1. rhombohedral TiSTe [R3̄m]: r2SCAN+D3(BJ) density of states within about 0.2 eV of the Fermi level 0.366 states/eV per atom
2. ScPdGa [P-6m2]: GGA-PBEsol density of states within about 0.2 eV of the Fermi level 0.583 states/eV per atom, mean Fermi velocity 4.430 10⁵ m/s, shear modulus (Hill average) 41.90 GPa, Young's modulus (Hill average) 111.8 GPa, elastic constant C11 218.5 GPa, elastic constant C12 131.8 GPa
3. orthorhombic Ta-Mo-Au compound TaMoAu₂ [Cmmm], on the lattice of TaMoIr2: r²SCAN density of states within about 0.2 eV of the Fermi level 0.830 states/eV per atom, mean Fermi velocity 3.842 10⁵ m/s, Drude plasma energy (mean over directions) 5.635 eV, resistivity times mean free path, ρλ (mean over directions) 8.094 10⁻¹⁶ Ω m²
4. rhombohedral TiTeH₂ [R3̄m]: r2SCAN+rVV10 density of states within about 0.2 eV of the Fermi level 0.179 states/eV per atom
5. Fe3NiB2 [Fmm2]: r²SCAN density of states within about 0.2 eV of the Fermi level 0.383 states/eV per atom, spin polarisation near the Fermi level -44.52 %, largest spin moment on one atom 2.624 μB
6. beta″-MgAl₃: AM05 density of states within about 0.2 eV of the Fermi level 0.338 states/eV per atom
7. rhombohedral Ca-Pd-Zn-Ga compound CaPdZnGa [R3m]: GGA-PBEsol density of states within about 0.2 eV of the Fermi level 0.501 states/eV per atom, mean Fermi velocity 6.016 10⁵ m/s, shear modulus (Hill average) 28.31 GPa, Young's modulus (Hill average) 73.53 GPa, elastic constant C11 146.5 GPa, elastic constant C12 75.64 GPa
8. omega-Zr [P6/mmm]: HSE density of states within about 0.2 eV of the Fermi level 0.682 states/eV per atom, mean Fermi velocity 3.509 10⁵ m/s
9. tetragonal Mo-Ag-Ga compound MoAgGa₂ [P4/mmm]: LDA density of states within about 0.2 eV of the Fermi level 0.537 states/eV per atom
10. CaCuGe [P-6m2], on the lattice of SrCuGe: r2SCAN+SOC density of states within about 0.2 eV of the Fermi level 0.486 states/eV per atom, mean Fermi velocity 6.098 10⁵ m/s
11. TaNb2CN2 [Amm2]: GGA-PBEsol density of states within about 0.2 eV of the Fermi level 0.439 states/eV per atom, shear modulus (Hill average) 206.1 GPa, Young's modulus (Hill average) 511.0 GPa, Drude plasma energy (mean over directions) 3.661 eV, resistivity times mean free path, ρλ (mean over directions) 13.84 10⁻¹⁶ Ω m², Poisson's ratio (Hill average) 0.240
12. orthorhombic Ir-Pt compound Ir₅Pt [Cmmm], +1% biaxial strain in the (001) plane: HSE12s density of states within about 0.2 eV of the Fermi level 0.806 states/eV per atom, energy relative to the unstrained cell 5.538 meV/atom, mean in-plane stress, positive in tension 6.201 GPa